Relaxed structures from a DFT study of a Si vacancy near the interface of pseudomorphic Si0.5Ge0.5 on Si(001)

They can include metastable forms and reference structures, such as a clean host or a free molecule. Learned potentials proposed many of the starting structures, and made any amorphous part.

A periodic cell (Ge60Si179, charge -4), relaxed in r2SCAN:
239
Lattice="12.174 0 0 0 12.174 0 0 0 33.1968" pbc="T T T"
Ge 7.937 0.603 0.677
Si 11.616 1.83 0.659
Si 3.066 3.028 0.721
Si 6.697 4.27 0.657
Ge 10.366 5.481 0.655
Ge 1.854 6.678 0.713
Si 5.487 7.973 0.682
Ge 9.142 9.174 0.691
Ge 0.651 10.319 0.692
Si 4.29 11.58 0.719
Ge 6.087 6.11 2.045
Ge 0.04 0.03 2.104
Si 3.663 1.212 2.109
Ge 7.262 2.454 2.1
Ge 11.008 3.634 2.092
Si 2.425 4.817 2.109
Ge 9.796 7.323 2.124
Si 1.238 8.503 2.125
Si 4.906 9.767 2.094
Si 8.495 10.967 2.12
Si 1.873 0.621 3.516
Si 5.454 1.795 3.514
Ge 9.135 3.049 3.518
Si 0.634 4.262 3.519
Ge 4.238 5.479 3.499
Ge 7.906 6.735 3.524
Si 11.643 7.884 3.518
Ge 3.066 9.156 3.511
Si 6.694 10.37 3.507
Ge 10.331 11.565 3.504
Si 6.08 -0.001 4.9
Ge 1.218 2.428 4.946
Ge 4.86 3.617 4.946
Si 0.021 6.064 4.887
Si 3.645 7.306 4.902
Si 7.285 8.567 4.897
Ge 10.993 9.704 4.907
Si 2.466 11.006 4.908
Ge 9.723 1.214 4.992
Ge 8.494 4.875 4.968
Si 7.846 0.618 6.331
Ge 1.838 6.661 6.316
Ge 5.469 7.907 6.294
Ge 9.118 9.093 6.329
Ge 0.643 10.421 6.34
Si 4.266 11.601 6.281
Si 11.569 1.818 6.385
Si 3.029 3.057 6.37
Si 6.681 4.221 6.362
Ge 10.389 5.482 6.356
Si 7.249 2.411 7.723
Si 10.975 3.626 7.736
Ge 1.187 8.52 7.749
Ge 4.838 9.778 7.711
Ge 8.537 10.988 7.732
Si 12.166 0.035 7.796
Ge 3.641 1.213 7.753
Si 2.447 4.847 7.758
Ge 6.066 6.05 7.763
Si 9.703 7.279 7.769
Ge 9.111 3.014 9.088
Si 7.903 6.693 9.136
Si 1.801 0.62 9.176
Si 5.468 1.865 9.154
Ge 0.61 4.238 9.172
Si 4.225 5.443 9.165
Ge 11.507 7.901 9.198
Ge 3.017 9.153 9.194
Ge 6.685 10.368 9.163
Si 10.366 11.543 9.156
Si 4.809 3.635 10.548
Ge 8.488 4.865 10.533
Ge 6.082 0.061 10.591
Ge 9.712 1.176 10.566
Si 1.237 2.409 10.589
Si 0.008 6.071 10.583
Ge 3.631 7.259 10.601
Ge 7.287 8.493 10.584
Si 10.887 9.746 10.576
Si 2.375 10.995 10.555
Si 7.909 0.615 12.028
Ge 11.573 1.798 11.994
Si 3.025 3.043 11.973
Ge 6.64 4.215 11.975
Ge 10.342 5.482 11.968
Si 1.789 6.635 11.993
Si 5.462 7.883 11.99
Si 9.095 9.172 11.988
Ge 0.554 10.36 11.962
Ge 4.187 11.6 11.971
Si 3.615 1.253 13.376
Si 7.297 2.413 13.399
Ge 10.913 3.639 13.438
Si 2.4 4.836 13.382
Ge 6.026 6.071 13.431
Ge 9.652 7.321 13.398
Ge 1.171 8.478 13.377
Ge 4.85 9.722 13.365
Si 8.523 10.973 13.379
Si 12.117 12.145 13.42
Ge 1.793 0.609 14.768
Ge 5.449 1.818 14.803
Si 9.053 3.045 14.816
Si 0.598 4.263 14.776
Si 4.182 5.44 14.81
Si 7.869 6.635 14.832
Ge 3.023 9.075 14.822
Ge 6.698 10.374 14.797
Si 10.307 11.553 14.796
Ge 11.485 7.949 14.852
Ge 9.654 1.201 16.216
Ge 1.175 2.46 16.215
Si 4.83 3.661 16.202
Si 8.452 4.821 16.228
Ge 12.14 6.05 16.215
Si 3.62 7.235 16.21
Ge 7.284 8.482 16.214
Si 10.865 9.788 16.249
Ge 2.402 10.948 16.239
Si 6.038 12.165 16.235
Si 7.818 0.577 17.649
Si 11.505 1.822 17.598
Si 3.042 3.048 17.586
Si 6.633 4.192 17.626
Si 10.278 5.437 17.589
Si 1.808 6.686 17.595
Si 5.425 7.878 17.574
Si 0.525 10.354 17.602
Si 4.248 11.558 17.623
Si 9.063 9.165 17.658
Si 6.061 6.066 18.934
Si 9.716 7.293 18.933
Si 1.185 8.519 18.934
Si 4.861 9.7 18.946
Si 12.094 0.003 18.964
Si 3.62 1.232 18.957
Si 10.881 3.623 18.97
Si 2.413 4.861 18.951
Si 7.151 2.337 19.067
Si 8.345 10.947 19.078
Si 1.787 0.587 20.278
Si 9.048 2.985 20.328
Si 0.572 4.24 20.296
Si 4.244 5.485 20.304
Si 7.9 6.68 20.288
Si 11.547 7.907 20.292
Si 3.012 9.159 20.276
Si 10.259 11.563 20.322
Si 5.334 1.631 20.526
Si 6.473 10.417 20.517
Si 4.832 3.644 21.639
Si 0.003 6.087 21.648
Si 3.673 7.339 21.636
Si 7.32 8.52 21.627
Si 11.022 9.767 21.647
Si 2.722 11.067 21.625
Si 9.557 1.152 21.722
Si 1.18 2.411 21.651
Si 8.5 4.853 21.653
Si 5.17 11.868 22.331
Si 0.778 10.416 22.92
Si 7.62 0.5 23.022
Si 11.492 1.799 22.988
Si 3.029 3.044 23.015
Si 6.678 4.235 23.009
Si 10.347 5.475 22.997
Si 1.849 6.717 22.988
Si 5.52 7.925 23.01
Si 9.167 9.155 22.991
Si 3.873 1.143 24.125
Si 5.021 9.943 24.118
Si 0.078 0.008 24.321
Si 2.452 4.89 24.346
Si 6.11 6.083 24.35
Si 9.774 7.324 24.345
Si 1.286 8.581 24.313
Si 7.334 2.414 24.365
Si 10.977 3.652 24.351
Si 8.565 10.983 24.362
Si 1.994 0.622 25.563
Si 3.187 9.238 25.558
Si 5.489 1.856 25.691
Si 9.159 3.049 25.708
Si 0.64 4.274 25.7
Si 4.288 5.491 25.707
Si 7.947 6.703 25.705
Si 11.627 7.944 25.68
Si 6.74 10.337 25.688
Si 10.422 11.572 25.686
Si 6.126 0.012 27.03
Si 1.308 2.417 26.99
Si 3.707 7.382 26.983
Si 2.504 10.985 26.988
Si 9.794 1.218 27.052
Si 4.901 3.665 27.069
Si 8.559 4.877 27.067
Si 0.041 6.112 27.05
Si 7.339 8.529 27.065
Si 11.003 9.751 27.058
Si 7.949 0.613 28.401
Si 11.644 1.83 28.378
Si 3.077 3.058 28.414
Si 6.73 4.27 28.426
Si 10.39 5.496 28.417
Si 1.888 6.745 28.377
Si 5.508 7.919 28.407
Si 9.17 9.14 28.419
Si 0.68 10.371 28.378
Si 4.303 11.58 28.395
Si 0.059 0.011 29.759
Si 3.686 1.224 29.77
Si 7.338 2.431 29.777
Si 11.013 3.652 29.756
Si 2.475 4.903 29.755
Si 6.108 6.094 29.78
Si 9.768 7.313 29.783
Si 1.263 8.551 29.76
Si 4.899 9.749 29.76
Si 8.553 10.969 29.775
Si 1.872 0.615 31.148
Si 5.502 1.833 31.143
Si 9.176 3.044 31.123
Si 0.657 4.276 31.125
Si 7.93 6.708 31.141
Si 11.603 7.934 31.121
Si 3.084 9.144 31.139
Si 6.716 10.358 31.13
Si 10.397 11.583 31.116
Si 4.288 5.486 31.153
Si 9.8 1.227 32.494
Si 1.265 2.448 32.506
Si 4.871 3.648 32.52
Si 8.514 4.857 32.481
Si 0.033 6.102 32.467
Si 3.693 7.324 32.508
Si 7.302 8.532 32.499
Si 10.986 9.756 32.475
Si 2.499 10.965 32.513
Si 6.081 12.169 32.499

A periodic cell (Ge60Si179, charge -4), relaxed in r2SCAN:
239
Lattice="12.174 0 0 0 12.174 0 0 0 33.1968" pbc="T T T"
Ge 7.891 0.59 0.686
Si 11.571 1.812 0.669
Si 3.023 3.014 0.723
Si 6.655 4.262 0.666
Ge 10.325 5.467 0.664
Ge 1.812 6.664 0.708
Si 5.445 7.963 0.679
Ge 9.098 9.16 0.695
Ge 0.605 10.301 0.686
Si 4.244 11.568 0.716
Ge 6.062 6.109 2.049
Ge 0.014 0.015 2.107
Si 3.639 1.204 2.109
Ge 7.238 2.451 2.106
Ge 10.986 3.625 2.099
Si 2.402 4.811 2.107
Ge 9.773 7.318 2.129
Si 1.215 8.495 2.123
Si 4.881 9.763 2.091
Si 8.47 10.959 2.127
Si 1.854 0.612 3.515
Si 5.435 1.788 3.516
Ge 9.117 3.042 3.524
Si 0.618 4.257 3.52
Ge 4.219 5.473 3.5
Ge 7.888 6.731 3.529
Si 11.627 7.88 3.521
Ge 3.048 9.149 3.509
Si 6.673 10.363 3.51
Ge 10.312 11.557 3.51
Si 6.081 0 4.903
Ge 1.22 2.429 4.945
Ge 4.863 3.619 4.947
Si 0.022 6.065 4.889
Si 3.645 7.306 4.903
Si 7.285 8.568 4.901
Ge 10.994 9.704 4.912
Si 2.468 11.005 4.908
Ge 9.726 1.214 4.997
Ge 8.496 4.876 4.971
Si 7.853 0.617 6.336
Ge 1.845 6.662 6.318
Ge 5.475 7.906 6.296
Ge 9.124 9.094 6.333
Ge 0.651 10.424 6.343
Si 4.272 11.601 6.283
Si 11.578 1.822 6.387
Si 3.037 3.059 6.371
Si 6.69 4.22 6.364
Ge 10.397 5.483 6.359
Si 7.276 2.417 7.728
Si 11.001 3.634 7.74
Ge 1.213 8.528 7.75
Ge 4.866 9.784 7.711
Ge 8.565 10.996 7.738
Si 0.023 0.048 7.798
Ge 3.669 1.222 7.753
Si 2.474 4.855 7.758
Ge 6.095 6.055 7.764
Si 9.73 7.286 7.773
Ge 9.143 3.021 9.095
Si 7.937 6.697 9.14
Si 1.836 0.634 9.179
Si 5.499 1.871 9.157
Ge 0.643 4.249 9.175
Si 4.26 5.447 9.164
Ge 11.54 7.911 9.2
Ge 3.05 9.16 9.192
Ge 6.716 10.374 9.166
Si 10.402 11.558 9.157
Ge 8.538 4.877 10.541
Ge 6.132 0.073 10.593
Ge 9.767 1.192 10.575
Si 1.292 2.431 10.595
Si 4.858 3.647 10.553
Si 0.058 6.089 10.586
Ge 3.684 7.27 10.596
Ge 7.337 8.505 10.584
Si 10.942 9.767 10.573
Si 2.428 11.011 10.552
Si 7.963 0.629 12.031
Ge 11.638 1.817 12.001
Si 3.083 3.066 11.988
Ge 6.692 4.227 11.98
Ge 10.4 5.498 11.975
Si 1.851 6.65 11.991
Si 5.515 7.894 11.99
Si 9.152 9.197 11.977
Ge 0.618 10.378 11.96
Ge 4.241 11.615 11.973
Si 3.684 1.272 13.38
Si 7.369 2.432 13.404
Ge 11.003 3.664 13.449
Si 2.473 4.87 13.4
Ge 6.085 6.087 13.434
Ge 9.725 7.358 13.386
Ge 1.264 8.502 13.367
Ge 4.923 9.741 13.364
Si 8.591 10.993 13.38
Si 0.029 12.165 13.422
Ge 1.878 0.626 14.787
Ge 5.519 1.843 14.806
Si 9.14 3.07 14.808
Si 0.692 4.279 14.808
Si 4.25 5.483 14.841
Si 7.937 6.68 14.808
Ge 11.582 7.963 14.821
Ge 3.109 9.1 14.833
Ge 6.768 10.397 14.8
Si 10.393 11.571 14.782
Si 6.129 0.022 16.238
Ge 9.765 1.226 16.198
Si 4.898 3.686 16.205
Si 8.55 4.881 16.182
Ge 0.054 6.09 16.218
Ge 7.35 8.506 16.219
Si 10.987 9.798 16.21
Ge 1.297 2.472 16.254
Si 3.717 7.295 16.259
Ge 2.513 10.972 16.262
Si 6.724 4.287 17.549
Si 7.931 0.618 17.615
Si 11.61 1.837 17.608
Si 10.359 5.472 17.575
Si 1.89 6.721 17.614
Si 9.193 9.154 17.585
Si 0.629 10.369 17.596
Si 3.17 3.038 17.66
Si 5.513 7.972 17.659
Si 4.361 11.599 17.662
Si 7.305 2.473 18.939
Si 10.971 3.66 18.946
Si 6.117 6.096 18.937
Si 9.78 7.312 18.933
Si 0.069 0.017 18.967
Si 2.478 4.879 18.956
Si 1.274 8.557 18.963
Si 8.56 10.948 18.957
Si 3.834 1.236 19.082
Si 5.017 9.835 19.079
Si 1.913 0.623 20.318
Si 9.148 3.022 20.282
Si 0.629 4.261 20.292
Si 4.287 5.498 20.308
Si 7.942 6.696 20.291
Si 11.604 7.928 20.3
Si 3.112 9.197 20.326
Si 10.384 11.6 20.287
Si 5.706 1.755 20.522
Si 6.843 10.545 20.521
Si 9.448 1.114 21.635
Si 4.864 3.653 21.637
Si 8.503 4.845 21.637
Si 0.005 6.084 21.65
Si 7.348 8.533 21.634
Si 10.991 9.764 21.648
Si 1.151 2.409 21.655
Si 3.676 7.332 21.655
Si 2.61 11.029 21.72
Si 7.011 0.312 22.336
Si 11.397 1.765 22.926
Si 3.013 3.022 22.993
Si 6.663 4.255 23.017
Si 10.332 5.461 22.99
Si 1.834 6.701 22.999
Si 5.503 7.947 23.007
Si 9.146 9.135 23.018
Si 0.679 10.38 22.986
Si 4.554 11.678 23.017
Si 7.162 2.237 24.128
Si 8.308 11.038 24.131
Si 10.891 3.599 24.32
Si 2.407 4.852 24.346
Si 9.727 7.289 24.349
Si 1.2 8.527 24.349
Si 12.095 12.169 24.324
Si 3.614 1.193 24.362
Si 6.069 6.096 24.351
Si 4.848 9.765 24.363
Si 8.993 2.94 25.567
Si 10.186 11.555 25.573
Si 1.756 0.608 25.683
Si 5.439 1.838 25.69
Si 0.554 4.238 25.682
Si 4.235 5.471 25.705
Si 7.894 6.683 25.711
Si 11.54 7.909 25.703
Si 3.023 9.126 25.703
Si 6.692 10.32 25.694
Si 9.677 1.193 26.999
Si 8.47 4.791 26.992
Si 10.874 9.762 27
Si 2.387 10.959 27.044
Si 6.051 12.162 27.032
Si 1.176 2.429 27.056
Si 4.841 3.644 27.068
Si 12.138 6.069 27.053
Si 3.617 7.295 27.062
Si 7.279 8.508 27.07
Si 7.872 0.595 28.399
Si 11.507 1.812 28.383
Si 3.008 3.04 28.418
Si 6.67 4.246 28.418
Si 10.294 5.433 28.38
Si 1.791 6.683 28.419
Si 5.448 7.895 28.42
Si 9.101 9.121 28.419
Si 0.545 10.351 28.379
Si 4.226 11.562 28.401
Si 12.142 -0.001 29.76
Si 3.621 1.209 29.774
Si 7.273 2.413 29.78
Si 10.921 3.632 29.767
Si 2.407 4.863 29.786
Si 6.057 6.07 29.783
Si 9.7 7.273 29.756
Si 1.173 8.529 29.756
Si 4.834 9.731 29.763
Si 8.488 10.954 29.776
Si 1.801 0.598 31.14
Si 5.441 1.819 31.147
Si 9.102 3.027 31.14
Si 0.583 4.24 31.135
Si 7.877 6.69 31.142
Si 11.529 7.897 31.115
Si 3.012 9.127 31.129
Si 6.655 10.344 31.131
Si 10.326 11.566 31.128
Si 4.235 5.467 31.156
Si 9.748 1.213 32.505
Si 1.212 2.425 32.515
Si 4.827 3.637 32.526
Si 8.465 4.848 32.492
Si 12.157 6.08 32.469
Si 3.645 7.314 32.503
Si 7.257 8.52 32.496
Si 10.931 9.732 32.471
Si 2.446 10.953 32.506
Si 6.034 12.158 32.502

A periodic cell (Ge60Si179, charge -3, net moment 1 μB), relaxed in r2SCAN:
239
Lattice="12.174 0 0 0 12.174 0 0 0 33.1968" pbc="T T T"
Ge 7.887 0.589 0.685
Si 11.568 1.81 0.669
Si 3.02 3.013 0.722
Si 6.652 4.26 0.666
Ge 10.323 5.465 0.662
Ge 1.81 6.662 0.706
Si 5.441 7.961 0.677
Ge 9.095 9.158 0.694
Ge 0.602 10.299 0.686
Si 4.241 11.566 0.714
Ge 6.059 6.108 2.047
Ge 0.011 0.013 2.105
Si 3.637 1.202 2.108
Ge 7.236 2.449 2.106
Ge 10.983 3.624 2.097
Si 2.4 4.811 2.107
Ge 9.771 7.315 2.127
Si 1.213 8.492 2.119
Si 4.878 9.761 2.09
Si 8.467 10.958 2.124
Si 1.851 0.61 3.513
Si 5.433 1.788 3.516
Ge 9.116 3.04 3.522
Si 0.615 4.256 3.52
Ge 4.218 5.472 3.498
Ge 7.886 6.729 3.526
Si 11.624 7.878 3.519
Ge 3.045 9.146 3.507
Si 6.67 10.361 3.509
Ge 10.308 11.555 3.509
Si 6.079 -0.001 4.902
Ge 1.22 2.427 4.944
Ge 4.861 3.619 4.945
Si 0.02 6.065 4.89
Si 3.644 7.305 4.903
Si 7.283 8.566 4.9
Ge 10.991 9.702 4.91
Si 2.464 11.003 4.907
Ge 9.723 1.213 4.995
Ge 8.494 4.875 4.968
Si 7.851 0.617 6.335
Ge 1.843 6.662 6.317
Ge 5.473 7.905 6.296
Ge 9.121 9.093 6.331
Ge 0.647 10.422 6.341
Si 4.268 11.599 6.282
Si 11.576 1.82 6.383
Si 3.036 3.058 6.369
Si 6.687 4.22 6.361
Ge 10.394 5.481 6.356
Si 7.274 2.418 7.727
Si 11 3.633 7.738
Ge 1.212 8.528 7.748
Ge 4.862 9.783 7.709
Ge 8.562 10.995 7.735
Si 0.02 0.047 7.796
Ge 3.667 1.221 7.752
Si 2.472 4.854 7.757
Ge 6.094 6.055 7.763
Si 9.728 7.286 7.77
Ge 9.141 3.021 9.095
Si 7.936 6.697 9.139
Si 1.834 0.632 9.176
Si 5.497 1.87 9.157
Ge 0.641 4.248 9.174
Si 4.258 5.448 9.162
Ge 11.538 7.91 9.197
Ge 3.047 9.159 9.191
Ge 6.713 10.374 9.163
Si 10.398 11.557 9.155
Ge 8.538 4.877 10.54
Ge 6.13 0.072 10.591
Ge 9.764 1.192 10.573
Si 1.29 2.43 10.594
Si 4.856 3.648 10.552
Si 0.057 6.088 10.584
Ge 3.683 7.271 10.595
Ge 7.335 8.505 10.581
Si 10.941 9.766 10.571
Si 2.425 11.01 10.551
Si 7.96 0.629 12.028
Ge 11.635 1.816 11.998
Si 3.081 3.065 11.987
Ge 6.69 4.228 11.977
Ge 10.4 5.497 11.974
Si 1.848 6.651 11.989
Si 5.513 7.894 11.987
Si 9.149 9.196 11.974
Ge 0.615 10.378 11.959
Ge 4.239 11.614 11.971
Si 3.682 1.271 13.378
Si 7.366 2.432 13.402
Ge 11.004 3.664 13.448
Si 2.472 4.872 13.398
Ge 6.085 6.089 13.432
Ge 9.723 7.358 13.383
Ge 1.262 8.503 13.366
Ge 4.921 9.741 13.362
Si 8.59 10.993 13.379
Si 0.026 12.165 13.421
Ge 1.876 0.626 14.785
Ge 5.516 1.842 14.804
Si 9.138 3.07 14.806
Si 0.692 4.278 14.807
Si 4.249 5.485 14.838
Si 7.936 6.681 14.806
Ge 11.58 7.963 14.818
Ge 3.107 9.101 14.831
Ge 6.766 10.397 14.797
Si 10.391 11.571 14.781
Si 6.128 0.022 16.235
Ge 9.764 1.226 16.196
Si 4.897 3.687 16.201
Si 8.549 4.882 16.18
Ge 0.053 6.091 16.215
Ge 7.349 8.507 16.216
Si 10.986 9.798 16.209
Ge 1.297 2.471 16.254
Si 3.717 7.297 16.258
Ge 2.512 10.973 16.26
Si 6.723 4.288 17.546
Si 7.929 0.618 17.612
Si 11.608 1.837 17.606
Si 10.359 5.472 17.572
Si 1.889 6.722 17.612
Si 9.191 9.154 17.583
Si 0.628 10.369 17.594
Si 3.171 3.037 17.66
Si 5.513 7.973 17.656
Si 4.36 11.599 17.66
Si 7.305 2.474 18.936
Si 10.97 3.661 18.944
Si 6.116 6.097 18.935
Si 9.78 7.312 18.93
Si 0.067 0.017 18.965
Si 2.476 4.88 18.954
Si 1.274 8.557 18.962
Si 8.559 10.949 18.956
Si 3.835 1.234 19.082
Si 5.016 9.837 19.079
Si 1.911 0.622 20.316
Si 9.146 3.023 20.28
Si 0.628 4.261 20.289
Si 4.286 5.499 20.306
Si 7.942 6.695 20.288
Si 11.603 7.927 20.299
Si 3.112 9.197 20.324
Si 10.383 11.599 20.285
Si 5.708 1.758 20.521
Si 6.843 10.546 20.523
Si 9.443 1.114 21.631
Si 4.861 3.654 21.635
Si 8.501 4.845 21.636
Si 0.004 6.083 21.648
Si 7.348 8.531 21.632
Si 10.991 9.764 21.648
Si 1.148 2.408 21.652
Si 3.675 7.332 21.653
Si 2.609 11.029 21.718
Si 7.009 0.314 22.332
Si 11.393 1.762 22.925
Si 3.009 3.021 22.991
Si 6.66 4.255 23.016
Si 10.329 5.459 22.988
Si 1.832 6.7 22.998
Si 5.502 7.945 23.005
Si 9.146 9.132 23.017
Si 0.678 10.379 22.986
Si 4.553 11.676 23.017
Si 7.159 2.235 24.124
Si 8.303 11.034 24.129
Si 10.888 3.596 24.318
Si 2.403 4.851 24.345
Si 9.726 7.286 24.348
Si 1.198 8.525 24.349
Si 12.092 12.167 24.323
Si 3.611 1.192 24.36
Si 6.065 6.095 24.351
Si 4.846 9.763 24.361
Si 8.991 2.936 25.565
Si 10.181 11.554 25.57
Si 1.753 0.606 25.682
Si 5.437 1.836 25.688
Si 0.55 4.236 25.68
Si 4.232 5.468 25.704
Si 7.891 6.68 25.709
Si 11.537 7.906 25.703
Si 3.02 9.124 25.702
Si 6.689 10.317 25.693
Si 9.674 1.19 26.999
Si 8.466 4.788 26.992
Si 10.869 9.761 26.997
Si 2.385 10.957 27.043
Si 6.049 12.16 27.03
Si 1.173 2.427 27.055
Si 4.838 3.641 27.066
Si 12.135 6.066 27.052
Si 3.614 7.293 27.061
Si 7.277 8.504 27.07
Si 7.868 0.593 28.399
Si 11.504 1.809 28.383
Si 3.005 3.037 28.416
Si 6.666 4.243 28.418
Si 10.29 5.431 28.379
Si 1.787 6.68 28.419
Si 5.444 7.892 28.418
Si 9.097 9.118 28.418
Si 0.541 10.35 28.376
Si 4.223 11.56 28.399
Si 3.618 1.207 29.773
Si 7.27 2.411 29.78
Si 10.918 3.629 29.766
Si 2.405 4.86 29.785
Si 6.054 6.068 29.781
Si 9.697 7.271 29.755
Si 1.168 8.527 29.754
Si 4.831 9.729 29.76
Si 8.486 10.952 29.775
Si 12.139 12.17 29.759
Si 1.798 0.595 31.139
Si 5.437 1.817 31.146
Si 9.099 3.024 31.139
Si 0.581 4.237 31.133
Si 7.874 6.686 31.14
Si 11.525 7.895 31.114
Si 3.008 9.125 31.125
Si 6.652 10.341 31.13
Si 10.323 11.563 31.127
Si 4.232 5.465 31.155
Si 9.744 1.211 32.505
Si 1.209 2.423 32.514
Si 4.824 3.636 32.526
Si 8.463 4.846 32.491
Si 12.155 6.078 32.468
Si 3.641 7.313 32.5
Si 7.255 8.518 32.495
Si 10.928 9.73 32.471
Si 2.443 10.95 32.505
Si 6.032 12.156 32.5
